crystal	system	theory	remark	result
one Nb atom in Ru(101̄0) (substitutional site, top surface layer)	-	RPBE on rescaled rev-vdW-DF2 geometries	the same calculation in rev-vdW-DF2 missed its lab check on pure metals	substitution energy of Nb for Ru relative to bulk Nb and bulk Ru -0.99 eV; E_segr from a like site at 4.6 Å depth to this site (negative if exothermic) -0.40 eV
Si/Ti-terminated (131) surface of C54-type TiSi₂ containing one Ge-on-Ti point defect 2.8 Å deep	a < b < c setting, Ge relaxes off-site	r2SCAN+rVV10 on rescaled rev-vdW-DF2 geometries	the same calculation in rev-vdW-DF2 missed its lab check on pure metals; metastable, as a structure with a displaced host atom lies lower	substitution energy of Ge for Ti relative to bulk Ge and bulk Ti 4.29 eV; E_segr from a like site at 4.6 Å depth to this site (negative if exothermic) -0.07 eV